harmonic transition-state theory on optB88-vdW//rev-vdW-DF2 predicts that the decomposition of surface-bound CHNH2 to surface-bound CHNH and hydrogen adatom on Ru(10-11) (remark: the same calculation in rev-vdW-DF2 missed its lab check on barriers) has a log10 k_fwd (s⁻¹) at 200 °C of 7.0, a log10 k_fwd (s⁻¹) at 300 °C of 8.0, a log10 k_fwd (s⁻¹) at 400 °C of 8.8 and a log10 of the reverse rate constant in s⁻¹ at 300 °C, per site at unit coverages of 0.4.
harmonic transition-state theory on RPBE//rev-vdW-DF2 gives the reaction MoO2* → MoO* + O* on Mo(110) precovered with 10.7 O per nm² (1.12 nm² cell) (remark: the layer rearranges into a higher form than its reference, and a lower one may exist; the layer has a lower arrangement that the search missed; the barrier may be too high, as the path starts above the reactants' lowest state; the saddle has no imaginary mode on a rigid slab; the barrier may be too low, as DFT didn't follow the whole path) a log10 k_fwd (s⁻¹) at 200 °C of -3.4, a log10 k_fwd (s⁻¹) at 300 °C of -0.8 and a log10 k_fwd (s⁻¹) at 400 °C of 1.1.